formula	system	method	remark	energy of the transition state with respect to the infinitely separated reactants [eV]	back-reaction barrier from an intermediate [eV]
amorphous SiO2 with 2.1 OSiMe3 and 2.1 OH per nm²	etch step (*O)3Si(OH) + HF(g) + NH3(g) → (*O)2SiF(OH) + *OH + NH3(g) (HF breaking the Si-O back bond, with NH3 as the proton's relay), at the Si that starts bonded to O at 1.60, O at 1.61, O at 1.62 and O at 1.65 Å, whose 1.61 Å bond breaks, 1.45 nm² cell	HSE06-D3(BJ)//r²SCAN+rVV10	r2SCAN+rVV10 missed its lab check on barriers; a lower path may exist; one patch of a glass that a learned potential made; one site of one small amorphous model	0.27	0.14